## rubidium praseodymium oxide RbPrO2 (#166)
SevenNet-0 (machine-learned potential) results
formation energy: -2.6 eV per atom

## PbMgS2 (I-42d)
SCAN results
remark: doubtful: it includes the strain energy of another functional's geometry
formation energy: -1.0 eV per atom

## Al3AsSeS2 (#8)
rev-vdW-DF2 results
formation energy: -0.4 eV per atom

## intermetallic CoCu4Al2 (#107)
DFT-r2SCAN results
formation energy: 0.0 eV per atom

## La2LuScGa4 (P4/mmm)
DFT-PBEsol results
formation energy: -0.6 eV per atom

## Zr4C (Pm-3m)
DFT-r2SCAN results
formation energy: -0.3 eV per atom

## Mn2Ni2Al7 (C2/m)
DFT-PBEsol results
formation energy: -0.4 eV per atom

## zirconium gallium silicide Zr6GaSi (#187)
TM results
formation energy: -0.4 eV per atom

## AlSbSSe3 (#1)
DFT-PBEsol results
formation energy: -0.3 eV per atom

## intermetallic CrFe5Zn2 (#139)
rVV10 results
remark: doubtful
formation energy: 0.0 eV per atom

## CaRuCuSi2 (F222), F222 order
MACE-MPA-0 (machine-learned potential) results
formation energy: -0.5 eV per atom

## TaCl3Br (#12)
rVV10 results
formation energy: -1.4 eV per atom